First-principles data

| compound | space group | system | functional | remark | E_f [eV] |
|---|---|---|---|---|---|
| Pt3SSe7Ti | Cm | neutral vacancy on the platinum sublattice (V_Pt) (site 2 of 3), pure-element reservoirs, 24-atom supercell | HSE06+D3(BJ) | doubtful: it includes the strain energy of another functional's geometry | 3.58 |
| Cs2Pt3Te4 | Fmmm | neutral Pt vacancy (site 1 of 2), 36-atom cell, from the pure elements | HSE06 | doubtful: it includes the strain energy of another functional's geometry | 2.65 |
| Ag2BS4Sb | Pmn2_1 | neutral antisite boron on the sulfur sublattice (B_S) (site 1 of 3), pure-element reservoirs, 32-atom supercell | r²SCAN+D3(BJ) | - | 3.63 |
| UCu2P2O10 | C2/m | neutral O vacancy (site 1 of 4), 30-atom cell, from the pure elements | SevenNet-0 (machine-learned potential) | - | 3.14 |
| Al8YZr3 | P3m1 | neutral vacancy on the aluminum sublattice (V_Al) (site 2 of 4), pure-element reservoirs, 36-atom supercell | TM | doubtful: it includes the strain energy of another functional's geometry | 2.72 |
| Ti5Nb3C2N6 | Pm | neutral Nb vacancy (next to 1 C and 5 N), 32-atom cell, from the pure elements | r²SCAN+SOC | doubtful: it includes the strain energy of another functional's geometry | 2.22 |
| GaAl7As8 | Amm2 | neutral As vacancy (site 3 of 5), 64-atom cell, from the pure elements | HSE06 | doubtful: it includes the strain energy of another functional's geometry | 4.75 |
| Ba4La3Te8Y | R-3m | neutral interstitial lanthanum (La_i), pure-element reservoirs, 32-atom supercell | r²SCAN | - | 2.94 |
| B2RuTi2 | P4/mbm | neutral antisite ruthenium on the titanium sublattice (Ru_Ti), pure-element reservoirs, 30-atom supercell | LDA | doubtful: it includes the strain energy of another functional's geometry | 2.40 |
| rock-salt KCl | Fm-3m | neutral Cl vacancy, 32-atom cell, K-rich | r²SCAN | - | 0.42 |
| dialuminum triselenide | P3m1 | neutral interstitial aluminum (Al_i), Se-rich case, periodic cell with 45 atoms | LDA | doubtful: it includes the strain energy of another functional's geometry | 3.49 |
| AgGa2LiSe4 | I-4 | neutral antisite selenium on the silver sublattice (Se_Ag), pure-element reservoirs, 32-atom supercell | PBEsol | - | 1.75 |